Simulation summary

Task: estimate the r2SCAN meta-GGA result for Ni2Cu2LiLa (#164).
Answer: atomic volume 15.7 Å³ per atom